amorphous InGaZnO4 (cooled at 270 K/ps), In atom (neighbours O at 2.07, 2.08, 2.15 and 2.17 Å; nearest metal Zn at 2.91 Å; 4.4 Å from the defect) at an O vacancy (charge +1; the missing O was bonded to 2 In and 1 Ga; nearest metals In at 2.0 Å, In at 2.1 Å, Ga at 2.3 Å, Ga at 3.5 Å and In at 3.8 Å)
functional: r2SCAN
remark: a learned potential made the glass; this form is never the stable one in HSE06
net s spin on the atom (in its PAW sphere): 0.006 electrons
net p spin on the atom (in its PAW sphere): 0.002 electrons
net d spin on the atom (in its PAW sphere): 0.000 electrons